At the HSE06-D3(BJ)//r2SCAN+rVV10 level, the reaction O-H* + InMe3 → O-InMe2* + CH4 (first ligand exchange) on hydroxylated MgO(111), with 13.1 bridging OH per nm² (slab area 0.91 nm² per cell) shows a computed band gap of the thin slab before the reaction step (surface states included) of 3.84 eV, a vacuum-aligned highest occupied eigenvalue of the initial slab of -4.51 eV, a slab LUMO energy relative to vacuum before the reaction step of -0.67 eV, a computed band gap Eg of the thin slab with surface states at the transition-state geometry of 3.40 eV, a computed thin-slab band gap including surface states after the reaction and removal of any gaseous product of 3.84 eV and a post-reaction HOMO level of the slab relative to E_vac (any gaseous by-product removed) of -5.65 eV. At the PBE0-D3(BJ) level, the gas-phase reaction Mg(Me-amd)2 + H2O → Mg(OH)(Me-amd) + HMe-amd (Me-amd: N,N'-dimethylacetamidinato) (remark: not checked against measurements) shows a ΔH(298 K) of reaction of 53.1 kJ/mol and a reaction entropy at 298 K and 1 bar of 46 J/(mol K). According to one-shot HSE06 on r2SCAN+rVV10 orbitals and geometries, an unsupported (101) nanosheet comprising 5 cationic layers of t-ZrO2 (P42/nmc) (hkl for a 3.6 × 3.6 × 5.2 Å cell, ε_biax = -1.5%, bare) (remark: not checked against measurements) has a specific surface energy (mean of both faces, relative to the equally strained crystal) of 1.05 J/m^2, a total energy referenced to the zero-strain bulk monoclinic phase (space group P21/c) of 392.4 meV per cation and an energy of the equally strained parent crystal relative to the unstrained bulk monoclinic (P21/c) phase of 103.1 meV per cation. According to rev-vdW-DF2, atomic H coadsorbed with Cp on Rh(111) (Cp preadsorbed at 1.3 per nm²) (cell cross-section 1.57 nm^2) has a sum of net atomic Bader charges over the adsorbate of -0.18 e, an adsorption-induced work function change of 0.00 eV and a maximum harmonic vibrational wavenumber of the adsorbate of 1091 cm⁻¹. According to ωB97M-V/SMD//B3LYP-D4, H3PO4-mediated Sc–N bond scission in the ScN model cluster Sc(OH)2(H2O)-NHSc(OH)2(H2O) in water (pathway with the entering group first bound to the metal, at 1 M etchant with 3 more explicit waters) (remark: this method missed its lab check; includes the metal's uptake of water; the metal may hold too few waters; forms with a further bridge, which can be much lower, were left out) has an electronic energy ΔE of the prereaction complex referenced to the free reactants of -199.4 kJ/mol, an electronic energy change from the separated reactants to the first transition state (forming the Sc-O bond) of -191.6 kJ/mol, a ΔE_elec(separated reactants → IM1, bond unbroken, new metal-bound group other than H2O) of -237.0 kJ/mol, a ΔEel(TS2, Sc–O formation) vs. separated reactants of -199.2 kJ/mol, an IM2 electronic energy vs. isolated reactants (non-water ligand added to metal, target bond unbroken) of -242.1 kJ/mol and an electronic energy of the post-reaction complex with respect to the separated reactants of -288.3 kJ/mol. According to r2SCAN, a Na dopant on a Ca site in cubic calcium fluoride (Fm-3m) has an unpaired electron number in the q = 0 state of 1 and an unpaired electron number in the q = -1 state of 0.0. According to LAK, theta-tantalum nitride (r2SCAN lattice parameters and atomic positions) (remark: its Fermi surface is small, so slight doping could change this greatly) has a ballistic conductance per unit area across the (0001) plane of 0.0180 ×10¹⁵ S/m², a ballistic conductance per unit area across the (10-10) plane of 0.0288 ×10¹⁵ S/m², a ballistic conductance per unit area across the (11-20) plane of 0.0287 ×10¹⁵ S/m² and a ballistic conductance per unit area across the (10-11) plane of 0.0248 ×10¹⁵ S/m². At the HSE06 level, a Si atom (bonded to 3 N at 1.78 to 1.80 Å; 1.8 Å from the defect's centre; 1.1 Å into the amorphous Si3N4 from the interface at the N face (000-1) of Al0.25Ga0.75N) at an N vacancy (charge +2; spin moment 1 μB; 1.8 Å into the amorphous Si3N4 from the interface at the N face (000-1) of Al0.25Ga0.75N) in a stack of Si3N4 on the polar faces of Al0.25Ga0.75N (remark: one small model of the interface) shows a q_IAO(Si) in the ground state of 1.08 e. According to PBE0-D3(BJ)/SMD//B3LYP-D4 with no outer waters and a literature proton hydration energy, the aqueous half-reaction [CeCl2(H2O)6]²⁺ + H2O + e⁻ ⇌ [CeCl2(H2O)7]⁺ (remark: the same calculation in ωB97M-V/SMD missed its lab check; the method's mean absolute error on like measurements is 0.38 V) has a standard reduction potential on the SHE scale of 2.02 V. According to PBE0-D3(BJ)//ωB97X-D3(BJ), gaseous SCl2 (name: sulfur dichloride) (remark: this method's mean absolute error is over its lab check's limit) has an adiabatic electron affinity of 2.11 eV. According to r2SCAN, a Ga atom (bonded to 5 O at 1.87 to 2.12 Å) in amorphous multicomponent oxide with In, Ga and Zn cations in a mole ratio of 3:2:1 (sample 1, generated by quenching, no defect introduced) (remark: such values missed their lab check; a learned potential made the glass) has a ⁷¹Ga quadrupole coupling constant (C_Q) of -14.6 MHz and a quadrupolar asymmetry of 0.28. According to r2SCAN+rVV10, an N atom (in C5H15N2Si; bonded to 2 C and Si) of the adsorbed product of the step O-H* + SiMe2(NMe2)2 → O-SiMe(NMe2)2* + CH4 on SiO2(101) (α-cristobalite, single SiOH: 4.9 nm⁻²) (coverage = 0.61/nm2) (remark: the product may have lower forms) has a N–C bond length of 1.45 Å, a N–Si bond length of 1.70 Å and a Δz above the uppermost heavy atom of the adsorbate-free surface of 2.5 Å. At the optB88-vdW//rev-vdW-DF2 level, the reaction ScCp2Cl* → Sc(cyclo[CCHCHCHCH])CpCl* + H* on Al/Sc-terminated Al3Sc(111) (remark: the same calculation in rev-vdW-DF2 missed its lab check) shows an ETS − EIS, with the adsorbed reactant as initial state of 0.68 eV and an apparent activation energy relative to the gas-phase reactant of -0.83 eV. According to r2SCAN+rVV10//rev-vdW-DF2, the reaction WCl6* + Si(CH3)3* → WCl5* + SiCl(CH3)3* on W(110) (remark: this method puts whole depositions too far uphill) has an energy of reaction with all species adsorbed separately of -2.31 eV. At the transition-state theory on rev-vdW-DF2//r2SCAN+rVV10 level, 1-hexene adsorbed on amorphous Al2O3 with 7.2 OH per 100 Å² of surface (simulation cell cross-section 1.11 nm²) (remark: not checked against measurements; one patch of a glass that a learned potential made; the slab has a lower form) shows a molecular desorption activation energy from the local Arrhenius slope at 250 °C of 0.58 eV, a log10 of the molecular desorption rate constant in s⁻¹ at 150 °C of 9.9, a log10 of the molecular desorption rate constant in s⁻¹ at 250 °C of 11.3, a log10 of the molecular desorption rate constant in s⁻¹ at 350 °C of 12.2 and a log10 of the molecular desorption rate constant in s⁻¹ at 450 °C of 12.8. According to DD-PBE0, the O2 interstitial in amorphous In2O3 (at a site beside a void where it rests at charge 0 as a triplet O2 molecule, with O bonded to In at 2.62 Å, In at 2.64 Å, and O bonded to no metal) (remark: a learned potential made the glass; not checked against measurements, and a related check on crystals missed; one site in one model) has an E_CBM - E(2-/0) of 0.49 eV, an E_CBM - E(-/0) of 0.71 eV and an E_CBM - E(2-/-) of 0.26 eV.